quartz-type GeO2, substitutional sulfur on the oxygen site (S_O), charge +1, spin 1/2, about C1 symmetry, nucleus: Ge with 3 O at 1.72 Å and 1 S at 2.26 Å, 2.26 Å from the atom with the most spin, mean of 2 alike / DFT-HSE06 (remark: a lower, rearranged state exists; the isotropic part lacks core polarization) / ⁷³Ge A-tensor principal component with the smallest absolute value: 8.67 MHz / intermediate-magnitude principal value of the ⁷³Ge hyperfine tensor: 8.83 MHz / ⁷³Ge A-tensor eigenvalue of largest magnitude: 10.3 MHz